When SrMg5Sn3 [Cmcm] is calculated with r²SCAN, the formation energy per atom is -0.3 eV/atom.

When K₄Er(P₃O₉)₂Cl·3H₂O [No. 176] is calculated with r²SCAN, the formation energy per atom is -2.2 eV/atom.

We ran r²SCAN on ordered Hf₀.₇₅Zr₀.₂₅Zn₂ [No. 156] and found that its formation energy per atom is -0.3 eV/atom.

We ran r²SCAN+rVV10 on La₄SiAs₂ [No. 122] and found that its formation energy per atom is -1.3 eV/atom.

We ran r²SCAN on BaRh4Ge6 [I-42m] and found that its formation energy per atom is -0.5 eV/atom.

When AgZrO₅As [No. 15] is calculated with r²SCAN, the formation energy per atom is -2.0 eV/atom.

We ran r²SCAN on AlZnNiLa [No. 160] and found that its formation energy per atom is -0.4 eV/atom.

When ZnNi₃Si₂ [No. 1] is calculated with r²SCAN, the formation energy per atom is -0.4 eV/atom.